Calculated properties

rev-vdW-DF2 predicts that CF4* dissociation to CF3* + F* at the (211) surface of rhodium (remark: not checked against measurements) has a reaction energy (each species adsorbed separately) of -0.79 eV.